Computed values

[r²SCAN] La₂Te₃MoO₁₂ (Pnma, #62), Bi substitutional on Te (6-fold site), 1 in 12: substitution energy = 1.18 eV
[HISS+SOC] LaAu₂GaSn (100) (P4/nmm, #129), 4.5 Å film: work function = 3.73 eV
[HSE] Co₅Pd₃ (11-20) (P3m1, #156), 6.5 Å film (remark: doubtful: the run may have ended in a false, metastable or unconverged electronic or spin state): magnetic moment = 1.40 μB per atom
[SevenNet-0+D3(BJ) (machine-learned potential)] Bi2Si2O7 (C2/m): volume = 14.0 Å³ per atom
[r²SCAN] scandium monotelluride (ScTe) (P6₃/mmc, #194), (11-20) face, 4.1 Å film: surface energy = 0.45 J/m²
[r²SCAN] Ti₆Si₂CN₂ (C2, #5): density of states within about 0.4 eV of the Fermi level = 0.457 states/eV per atom
[GGA-PBEsol] MgHf₂C (11-20) (R3m, #160), 4.9 Å film: density of states within about 0.2 eV of the Fermi level = 0.997 states/eV per atom
[PET-OMat-S (machine-learned potential)] La₄Zn₃Ga (11-20) (R-3m, #166), 10.4 Å film: surface energy = 0.61 J/m²